First-principles data

Within LAK on r2SCAN geometries, a Ga atom (neighbours O at 1.84, 1.89, 1.94, 2.04 and 2.04 Å; nearest metal Zn at 2.83 Å; 4.02 Å from the defect) at an O vacancy holding one H (charge 0; as H on metal; the missing O was bonded to 2 Ga and 1 Zn; nearest metals Ga at 1.6 Å, Zn at 2.1 Å, Ga at 2.3 Å, Ga at 3.1 Å and Zn at 3.1 Å) in amorphous In-Ga-Zn oxide (In:Ga:Zn = 1:2:1) (remark: a learned potential made the glass; this form is never the stable one in HSE06) is found to have a local s spin magnetization inside the PAW sphere of 0.001 electrons, a p spin population ρp inside the atom's PAW sphere of 0.002 electrons and a d component of the site-projected spin magnetisation (PAW sphere) of 0.001 electrons. Within r2SCAN+rVV10, an unsupported 8-cation-layer ZrO₂ (100) slab cleaved from the tetragonal P42/nmc phase (indexed on a 3.6 × 3.6 × 5.2 Å cell, with 1 × (O replaced by NH) on each face per 37 Å² cell) (remark: not checked against measurements; it may have no barrier to the lower form; only metastable) is found to have a layer-averaged bond length for cation layer 1 (layer 1 outermost, both faces averaged) of 2.131 Å, a layer-averaged bond length for cation layer 2 (layer 1 outermost, both faces averaged) of 2.155 Å, a layer-averaged bond length for cation layer 3 (layer 1 outermost, both faces averaged) of 2.187 Å and a layer-averaged bond length for cation layer 4 (layer 1 outermost, both faces averaged) of 2.171 Å. Within RPBE//rev-vdW-DF2, *CCHCHCO → *CCHCHC + *O over Ni(111) (remark: not checked against measurements) is found to have a ΔrE for separately adsorbed species of -0.02 eV. substitutional Al on Ru sites at the RuAl(110)/TiN(111) interface (N-terminated TiN) (substituting for Ru 0.6 Å from the interface plane, one antisite atom per 1.64 nm², matched at 13:21 surface cells, rotated by 11.3°, TiN strained by 1.7% and -1.2%) was studied in r²SCAN (remark: not checked against measurements; an idealized interface, with no sites tried inside the TiN), where its segregation energy from substitutional solution in the RuAl bulk (negative when the solute is bound) equals -1.16 eV.